First-principles data

DFT (PBEsol) gives monoclinic NbIr4Zn3 (C2/m, #12) a bulk modulus K of 223 GPa.